First-principles data

Compound; Space group; Functional; Remark; E_g^dir − E_g (DD-r2SCANH) [eV]
Al2BeN4Si; Pc, No. 7; DD-r2SCANH; -; 0.09
CuInSe4Sn; I-4, No. 82; DD-r2SCANH with spin-orbit coupling; -; 0.00
ordered Sr0.25Ca0.75O; R-3m, No. 166; DD-r2SCANH with spin-orbit coupling; -; 0.34
2H-S2Sn; P-3m1, No. 164; DD-r2SCANH with spin-orbit coupling; -; 0.69
As2O9Sc4; P1, No. 1; DD-r2SCANH with spin-orbit coupling; -; 0.32
C3N6Pr2; C2/m, No. 12; DD-r2SCANH; 4f levels left out; 0.12
ordered In0.5Ga0.5O; Ima2, No. 46; DD-r2SCANH with spin-orbit coupling; -; 0.67
sulvanite-type Cu3TaSe4; P-43m; DD-r2SCANH with spin-orbit coupling; -; 0.54
Ba3Hf2O7; I4/mmm, No. 139; DD-r2SCANH with spin-orbit coupling; -; 0.05
cubic AgIn5S8; -; DD-r2SCANH with spin-orbit coupling; -; 0.05
Au2O3; Fdd2; DD-r2SCANH with spin-orbit coupling; -; 0.24
cristobalite-like BO4P; -; DD-r2SCANH; -; 0.26
Al4O7Sn; Pmn21, No. 31; DD-r2SCANH with spin-orbit coupling; -; 0.40
Ca4CdSe5; R3m; DD-r2SCANH with spin-orbit coupling; -; 0.00
O20Sn7Ti3; Cmmm, No. 65; DD-r2SCANH with spin-orbit coupling; -; 0.00
CrLa2O6; C2/c, No. 15; DD-r2SCANH with spin-orbit coupling; -; 0.01
Ga2O5Zr; Pnma, No. 62; DD-r2SCANH with spin-orbit coupling; -; 0.03
MgO6Pb2U; P21/c, No. 14; DD-r2SCANH with spin-orbit coupling; -; 0.03
AlCNSi; P3m1, No. 156; DD-r2SCANH; -; 0.99
Si3As4; P-43m; DD-r2SCANH with spin-orbit coupling; -; 0.03
ordered CaSe0.75S0.25; R3m, No. 160; DD-r2SCANH with spin-orbit coupling; -; 0.00
Bi4O5Cl2; P21/c; DD-r2SCANH with spin-orbit coupling; -; 0.32
CoC6N6H3; P-31m, No. 162; DD-r2SCANH; -; 0.00
Sn3GeO8; Immm; DD-r2SCANH with spin-orbit coupling; -; 0.00
Ba2LuBiO6; R-3; DD-r2SCANH with spin-orbit coupling; -; 0.22
NaSmTe2; R-3m, No. 166; DD-r2SCANH; 4f levels left out; 1.05
Mg2Si; Fm-3m, No. 225; DD-r2SCANH; -; 2.09
ordered CdSe0.5S0.5; P3m1, No. 156; DD-r2SCANH with spin-orbit coupling; -; 0.00
BaBe2N2; I4/mcm, No. 140; DD-r2SCANH with spin-orbit coupling; -; 0.05
scheelite-type AsO4Y; -; DD-r2SCANH with spin-orbit coupling; -; 0.00
AsS6Sb3; Pmn21, No. 31; DD-r2SCANH with spin-orbit coupling; -; 0.02
AlCOSc; P63mc, No. 186; DD-r2SCANH; -; 1.27